{"formula": "Al₈AgCuNi₂Pt₄", "sg": "#44", "case": "biaxial ε∥ = +3%, (001) plane", "xc": "DFT-r2SCAN", "density of states N(E) averaged over approximately EF ± 0.4 eV [states/eV per atom]": 0.285}
{"formula": "VWO₄", "sg": "#65", "case": "NSP calculation", "xc": "LDA+U", "density of states N(E) averaged over approximately EF ± 0.4 eV [states/eV per atom]": 0.463, "energy difference E − EFM (reference initialized as FM) [meV per V atom]": 945.7}
{"formula": "BiInTe", "sg": "#156", "xc": "DFT-PBEsol", "density of states N(E) averaged over approximately EF ± 0.4 eV [states/eV per atom]": 0.528}
{"formula": "Al₆Zr₃Hf₃C₁₀", "sg": "#164", "xc": "DFT-PBEsol", "density of states N(E) averaged over approximately EF ± 0.4 eV [states/eV per atom]": 0.090}
{"formula": "MoW₂VS₈", "sg": "#156", "case": "constrained to the TaW₂MoS₈ lattice", "xc": "DFT (LDA)", "density of states N(E) averaged over approximately EF ± 0.4 eV [states/eV per atom]": 0.205, "electron spin polarization in an energy window around EF [%]": -6.83, "largest on-site spin moment [μ_B]": 0.307}
{"formula": "Nb₂TaC₃", "sg": "#187", "xc": "r2SCAN+rVV10", "remark": "doubtful: the average over energy may be far from the value at the Fermi level itself, and can even change the other way", "density of states N(E) averaged over approximately EF ± 0.4 eV [states/eV per atom]": 0.405}
{"formula": "Pb₃Sn₃C₄Ge₂", "sg": "#156", "xc": "DFT (LDA)", "density of states N(E) averaged over approximately EF ± 0.4 eV [states/eV per atom]": 0.234}
{"formula": "W3NbGeSi7", "sg": "Imm2", "xc": "DFT-PBEsol", "density of states N(E) averaged over approximately EF ± 0.4 eV [states/eV per atom]": 0.240}
{"formula": "NbTaTiC₃", "sg": "#164", "case": "P3̄m1 ordering, 0% unlike pairs", "xc": "DFT-PBEsol", "density of states N(E) averaged over approximately EF ± 0.4 eV [states/eV per atom]": 0.307, "energy difference ΔE with respect to the P3m1 ordered configuration [meV/atom]": 10.53}
{"formula": "CdPtMn₂Sb₂", "sg": "#6", "xc": "DFT-PBE", "density of states N(E) averaged over approximately EF ± 0.4 eV [states/eV per atom]": 0.370, "largest on-site spin moment [μ_B]": 3.905}
{"formula": "Sn", "sg": "Pm-3m", "xc": "DFT-r2SCAN", "density of states N(E) averaged over approximately EF ± 0.4 eV [states/eV per atom]": 0.539}
{"formula": "Mg10TlAs", "sg": "Amm2", "xc": "DFT (LDA)", "density of states N(E) averaged over approximately EF ± 0.4 eV [states/eV per atom]": 0.398}
{"formula": "Ca3LaTaAl3O12", "sg": "Amm2", "case": "on the lattice of Sr3LaTaAl3O12", "xc": "vdW-DF-C09", "density of states N(E) averaged over approximately EF ± 0.4 eV [states/eV per atom]": 0.244}
{"formula": "Ta7Co6", "sg": "R-3m", "case": "+1.5% shear strain between [0001] and [11-20]", "xc": "DFT-PBEsol", "density of states N(E) averaged over approximately EF ± 0.4 eV [states/eV per atom]": 1.021, "strain energy [meV/atom]": 0.853, "tangential stress [GPa]": 1.317}
{"formula": "W₃NbSe₈", "sg": "#25", "xc": "r2SCAN+D3(BJ)", "density of states N(E) averaged over approximately EF ± 0.4 eV [states/eV per atom]": 0.238}
{"formula": "SnVTe₄", "sg": "#10", "case": "shear strain of +2.25% between the [100] and [010] directions", "xc": "rVV10", "density of states N(E) averaged over approximately EF ± 0.4 eV [states/eV per atom]": 0.740, "largest on-site spin moment [μ_B]": 1.210, "strain energy [meV/atom]": 0.386, "tangential stress [GPa]": 0.177}
{"formula": "Ta3NbS7Se", "sg": "P3m1", "case": "+1.5% biaxial strain in the (0001) plane", "xc": "DFT (LDA)", "remark": "doubtful", "density of states N(E) averaged over approximately EF ± 0.4 eV [states/eV per atom]": 0.671}
{"formula": "Ti₇ZrN₄", "sg": "#8", "case": "biaxial ε∥ = +2%, (001) plane", "xc": "PW91", "density of states N(E) averaged over approximately EF ± 0.4 eV [states/eV per atom]": 0.565, "strain energy [meV/atom]": 10.22, "average in-plane normal stress (+ tensile, − compressive) [GPa]": 6.339}
{"formula": "SnGeBi₄Te₈", "sg": "#12", "case": "-2.25% biaxial strain parallel to (001), zero out-of-plane strain", "xc": "DFT-PBE", "density of states N(E) averaged over approximately EF ± 0.4 eV [states/eV per atom]": 0.445}
{"formula": "Mn₂CdTe₃", "sg": "#156", "case": "ε_[0001] = +2%, uniaxial", "xc": "DFT-PBEsol", "density of states N(E) averaged over approximately EF ± 0.4 eV [states/eV per atom]": 0.303, "largest on-site spin moment [μ_B]": 4.171}
{"formula": "Sn₃TiSe₈", "sg": "#12", "case": "biaxial ε∥ = +1%, (100) plane", "xc": "r2SCAN+D3(BJ)", "remark": "doubtful", "density of states N(E) averaged over approximately EF ± 0.4 eV [states/eV per atom]": 0.169}
{"formula": "NbCrN₂", "sg": "#123", "case": "alternating spin-up and spin-down (100) planes", "xc": "DFT-PBEsol", "density of states N(E) averaged over approximately EF ± 0.4 eV [states/eV per atom]": 0.568, "largest on-site spin moment [μ_B]": 2.201, "total energy with respect to the ferromagnetically initialized calculation [meV per Cr atom]": 93.00}
{"formula": "W3Mo", "sg": "C2/m", "case": "Immm order", "xc": "DFT-PBEsol", "density of states N(E) averaged over approximately EF ± 0.4 eV [states/eV per atom]": 0.520, "energy difference ΔE with respect to the P2/m ordered configuration [meV/atom]": -2.133}
{"formula": "cobalt digermanide", "sg": "#64", "xc": "RPBE", "density of states N(E) averaged over approximately EF ± 0.4 eV [states/eV per atom]": 0.464}